DFT results

[HISS] 4H-SiC, (F(C)–Vac(C)) defect complex, hk configuration on the C sublattice, M = 1 μB (q = +2) and 0 μB (q = +1), metastable geometry in the +2 charge state (remark: it has rearranged away from the named sites; such values missed their lab check): vertical emission energy if radiative (electron capture at charge +2) = 1.98 eV, vertical photoionization energy (electron release from charge +1) = 3.42 eV, vertical emission energy if radiative (hole capture at charge +1) = 0.27 eV, vertical photoionization energy (hole release from charge +2) = 1.70 eV
[HSE] rutile (TiO2), Pd(Ti), net spin moment: 1 μB for charge -1, 2 μB for charge -2 (remark: a lower electronic state was found; depends on the cell's size; such energies were too low in their lab check): vertical emission energy if radiative (electron capture at charge -1) = 0.17 eV, vertical photoionization energy (electron release from charge -2) = 2.50 eV
[DD-r²SCAN] β-Si3N4 [P63/m], P on Si's site next to a vacancy of N, on the N site with 3 Si neighbours at a mean 1.74 Å, net spin 0 μB at charge -2 and 1 μB at charge -3 (remark: a lower electronic state was found; it has rearranged away from the named sites; such values missed their lab check): vertical emission energy if radiative (electron capture at charge -2) = 0.81 eV, vertical photoionization energy (electron release from charge -3) = 3.88 eV, vertical emission energy if radiative (hole capture at charge -3) = 3.07 eV, vertical photoionization energy (hole release from charge -2) = 6.14 eV
[r²SCAN] diamond cubic Si [Fd-3m], Sn on Si's site next to interstitial Cu, net spin 0 μB at charge +1 and 1 μB at charge 0 (remark: depends on the cell's size; such energies were too low in their lab check): vertical emission energy if radiative (electron capture at charge +1) = 0.08 eV, vertical photoionization energy (electron release from charge 0) = 0.10 eV, vertical emission energy if radiative (hole capture at charge 0) = 0.68 eV, vertical photoionization energy (hole release from charge +1) = 0.69 eV
[r²SCAN] wurtzite AlN, Re(Al), net spin moment: 0 μB for charge +4, 1 μB for charge +3 (remark: an unsure charge correction; one charge would lose its carrier to a band; such energies were too low in their lab check): vertical emission energy if radiative (electron capture at charge +4) = 4.53 eV, vertical photoionization energy (hole release from charge +4) = 0.38 eV
[HISS] Si2N2O [#36], P(Si), net spin moment: 1 μB for charge 0, 0 μB for charge -1 (remark: one charge is never the lowest (negative U); it has rearranged away from the named sites; such values missed their lab check): vertical emission energy if radiative (electron capture at charge 0) = 0.19 eV, vertical photoionization energy (electron release from charge -1) = 5.67 eV, vertical emission energy if radiative (hole capture at charge -1) = 1.76 eV, vertical photoionization energy (hole release from charge 0) = 7.24 eV
[DD-r²SCAN] monoclinic ZrO2, N(i), net spin moment: 1 μB for charge -2, 0 μB for charge -3 (remark: one charge is never the lowest (negative U); the host also self-traps holes; such values missed their lab check): vertical emission energy if radiative (hole capture at charge -3) = 1.54 eV, vertical photoionization energy (hole release from charge -2) = 5.10 eV
[DD-r²SCAN] cubic diamond (C), Nb(C), net spin moment: 1 μB for charge 0, 2 μB for charge -1 (remark: such values missed their lab check): vertical emission energy if radiative (electron capture at charge 0) = 1.79 eV, vertical photoionization energy (electron release from charge -1) = 1.89 eV, vertical emission energy if radiative (hole capture at charge -1) = 3.70 eV, vertical photoionization energy (hole release from charge 0) = 3.80 eV
[r²SCAN] monoclinic HfO2 [#14], (N(O)–N(O)) defect complex, 3-fold Hf-coordinated O site (mean distance 2.08 Å) and 3-fold Hf-coordinated O site (mean distance 2.08 Å), total magnetic moment 1 μB for q = +3 and 2 μB for q = +2, metastable configuration for q = +3 (remark: it has rearranged away from the named sites; the spin is unsure; such energies were too low in their lab check): vertical emission energy if radiative (electron capture at charge +3) = 2.16 eV, vertical photoionization energy (electron release from charge +2) = 4.54 eV
[r²SCAN] monoclinic Ga2O3, (Mg(Ga)–Vac(Ga)) defect complex, 4-fold O-coordinated Ga site (mean distance 1.84 Å) and 6-fold O-coordinated Ga site (mean distance 2.00 Å), total magnetic moment 2 μB for q = -2 and 1 μB for q = -3, metastable configuration for q = -2 (remark: the pair isn't bound at some charges; an unsure charge correction; its two charges lie on unlike sites; such energies were too low in their lab check): vertical emission energy if radiative (electron capture at charge -2) = 0.87 eV, vertical photoionization energy (electron release from charge -3) = 2.52 eV
[r²SCAN] alpha-Al2O3, Fe(i), μ_tot(q = +2) = 2 μB, μ_tot(q = +1) = 3 μB, q = +2 in a metastable atomic configuration (remark: a lower electronic state was found; such energies were too low in their lab check): vertical emission energy if radiative (electron capture at charge +2) = 2.43 eV, vertical photoionization energy (electron release from charge +1) = 5.24 eV, vertical emission energy if radiative (hole capture at charge +1) = 1.91 eV, vertical photoionization energy (hole release from charge +2) = 4.73 eV
[DD-r²SCAN] diamond-cubic Ge, (C(Ge)–N(Ge)) defect complex, μ_tot(q = -1) = 0 μB, μ_tot(q = -2) = 1 μB, q = -1 in a metastable atomic configuration (remark: it has rearranged away from the named sites; one charge is never the lowest (negative U); depends on the cell's size; such values missed their lab check): vertical emission energy if radiative (electron capture at charge -1) = 0.28 eV, vertical photoionization energy (electron release from charge -2) = 0.39 eV, vertical emission energy if radiative (hole capture at charge -2) = 0.31 eV, vertical photoionization energy (hole release from charge -1) = 0.42 eV
[DD-r²SCAN] zinc-blende GaP [#216], Ta(Ga), net spin moment: 2 μB for charge 0, 1 μB for charge -1 (remark: the spin is unsure; such values missed their lab check): vertical emission energy if radiative (electron capture at charge 0) = 0.05 eV, vertical photoionization energy (electron release from charge -1) = 0.21 eV, vertical emission energy if radiative (hole capture at charge -1) = 2.14 eV, vertical photoionization energy (hole release from charge 0) = 2.30 eV
[HSE] wurtzite GaN [#186], (Sc(Ga)–F(i)) defect complex, net spin moment: 1 μB for charge 0, 0 μB for charge -1 (remark: one charge is never the lowest (negative U); such energies were too low in their lab check): vertical emission energy if radiative (electron capture at charge 0) = 0.67 eV, vertical photoionization energy (hole release from charge 0) = 2.54 eV
[HSE] hexagonal La2O3, Ti(La), μ_tot(q = 0) = 1 μB, μ_tot(q = -1) = 0 μB, q = 0 in a metastable atomic configuration (remark: the spin is unsure; a lower electronic state was found; the host also self-traps holes; such energies were too low in their lab check): vertical emission energy if radiative (hole capture at charge -1) = 3.40 eV
[HISS] zircon-type HfSiO4, Co(Hf), net spin moment: 4 μB for charge -1, 3 μB for charge -2 (remark: such values missed their lab check): vertical emission energy if radiative (electron capture at charge -1) = 4.34 eV, vertical photoionization energy (electron release from charge -2) = 6.53 eV, vertical emission energy if radiative (hole capture at charge -2) = 1.68 eV, vertical photoionization energy (hole release from charge -1) = 3.87 eV